Computed values

BEEF-vdW run on CrRu2ZnGa (Pmmn) finished: DOS within ~0.4 eV of EF = 0.542 states/eV per atom, spin polarisation near the Fermi level = 49.48 %, largest atomic spin magnetic moment = 1.357 μB
AM05 run on VPdSi (Pnma) finished: DOS within ~0.4 eV of EF = 0.897 states/eV per atom, spin polarisation near the Fermi level = 11.44 %, largest atomic spin magnetic moment = 0.294 μB